Calculated properties

Within r2SCAN, PdGe2 (Cmce) is found to have a density of states N(E) averaged over approximately EF ± 0.4 eV of 0.335 states/eV per atom, a VRH shear modulus G of 33.16 GPa, an E_Hill of 90.80 GPa, a Hill-averaged Poisson ratio of 0.369, a polycrystalline longitudinal sound velocity of 4.466 km/s and a transverse sound velocity vt of the polycrystalline aggregate of 2.034 km/s.
PbCd2Se3 (P21/m) was studied in HSE06, where its calculated direct band gap equals 1.542 eV.
Within LDA, SnTl2GeP4 (Fmm2) (remark: doubtful: it includes the strain energy of another functional's geometry) is found to have a formation energy from the elements of 0.19 eV per atom.
Within TM, Cs3WO8 (I-42m) (remark: doubtful: it includes the strain energy of another functional's geometry) is found to have a formation energy from the elements of -1.24 eV per atom.
Ge2Al2S5 (P-3m1) (same cell size and shape as Ge2Ga2S5) was studied in HSE06, where its calculated band gap Eg equals 0.15 eV.
Within r2SCAN, Ag4Hf2Se5S (Pm) (remark: doubtful: it includes the strain energy of another functional's geometry) is found to have a formation energy from the elements of -0.80 eV per atom.
Within r2SCAN, 4BS (Pb5SO8) (+2% equibiaxial strain in (001), other strain components zero) is found to have an E_strain of 2.975 meV/atom and a mean in-plane normal stress in the tension-positive convention of 1.257 GPa.
Ag6Pd (R-3) was studied in EAM (force field), where its lowest optical phonon frequency at Γ (imaginary shown as negative) equals 91.71 cm-1.
K2NbBr2I4 (I4/mmm) was studied in PBEsol, where its lowest optical phonon frequency at Γ (imaginary shown as negative) equals -26.67 cm-1.
ScNbO4 (I41/amd) was studied in r2SCAN, where its formation energy from the elements equals -3.23 eV per atom.
Ni2AuAgPb4 (P2/m) was studied in r2SCAN, where its ρ_calc equals 11.94 g/cm³, its average nearest-neighbor distance equals 2.723 angstrom, its cell parameter a equals 5.417 angstrom, its b lattice parameter equals 4.320 angstrom, its unit-cell parameter c equals 7.438 angstrom and its ∠(a, c) of the conventional cell equals 90.19 deg.
Within MACE-MPA-0 (machine-learned potential), LaYTi2O6 (P4/mmm) is found to have a lowest optical phonon frequency at Γ (imaginary shown as negative) of -125.9 cm-1.
Within vdW-DF2, Nb6Mg3Ag (Amm2) (remark: doubtful: it includes the strain energy of another functional's geometry) is found to have a formation energy from the elements of 0.14 eV per atom.
α-quartz GeO2 (P3121) was studied in HLE17, where its electron effective mass m* equals 0.52 m0.
Within vdW-DF2, PtPdZnGa (P4mm) is found to have a formation energy from the elements of -0.40 eV per atom.
Zr5SnSi2 (I4/mcm) was studied in PET-OMat-S (machine-learned potential), where its second-order elastic constant C44 equals 54.20 GPa, its Hill-averaged Poisson ratio equals 0.273, its polycrystalline longitudinal sound velocity equals 5.381 km/s, its transverse sound velocity vt of the polycrystalline aggregate equals 3.007 km/s and its Debye temperature from elastic constants equals 364.4 K.
Within vdW-DF3-opt1, CrB-type ScSi (Cmcm) (+3% equibiaxial strain in (100), other strain components zero) is found to have a density of states N(E) averaged over approximately EF ± 0.2 eV of 0.598 states/eV per atom and a ⟨vF⟩ of 3.863 10⁵ m/s.
In2Ga2SSe3 (Pm) was studied in EV93, where its orientationally averaged effective hole mass (harmonic average) equals 0.433 m0.
Within PBEsol, IrPtNi4Al6 (I4mm) is found to have a K0 of 188 GPa.
Within rev-vdW-DF2, WSBr4 (P-1) is found to have an electron effective mass m* of 2.72 m0.
KGaOTe (Pmm2) was studied in r²SCAN+D4 (remark: doubtful: it includes the strain energy of another functional's geometry), where its formation energy from the elements equals -1.14 eV per atom.
Within PBEsol, HgCd4SSe4 (R3m) (same cell size and shape as HgZn4SSe4) (remark: doubtful: the gap is so narrow that the bands may be inverted) is found to have an orientationally averaged effective hole mass (harmonic average) of 0.106 m0.
Within HSE12, FeNi7B4 (Cmm2) (+3% shear strain between [001] and [010]) is found to have a net magnetization of 0.41 Bohr magnetons per atom.
Within r2SCAN, Hf2NbMo3 (R-3m) is found to have a volume of 18.4 A^3/atom.
FeI3 (C2/m) was studied in r²SCAN+rVV10, where its volume equals 35.1 A^3/atom.
K2CdH4 (I4/mmm) was studied in LAK, where its formation energy from the elements equals -0.22 eV per atom.
Hg8S6TeSe (Pm) was studied in Stillinger-Weber (force field), where its VRH shear modulus G equals 21.41 GPa, its E_Hill equals 57.61 GPa, its Hill-averaged Poisson ratio equals 0.345, its polycrystalline longitudinal sound velocity equals 3.394 km/s, its transverse sound velocity vt of the polycrystalline aggregate equals 1.649 km/s and its Debye temperature from elastic constants equals 185.2 K.
Ga6AlP3As4 (Imm2) was studied in PET-MAD-S 1.6 (machine-learned potential), where its K0 equals 69 GPa.
Within HSE06, AgCu2VSe4 (P-42m) is found to have a calculated direct band gap of 1.919 eV.
RbKMnF6 (F-43m) (up-up-down-down spin configuration) was studied in PBEsol, where its average nearest-neighbor distance equals 2.067 angstrom.
Within r²SCAN+rVV10, PdCo3SiGe3 (Cm) is found to have a density of states N(E) averaged over approximately EF ± 0.2 eV of 0.515 states/eV per atom.
Within rMS-RPBEl, Ba3As2N (P-62m) is found to have an electron effective mass m* of 0.28 m0.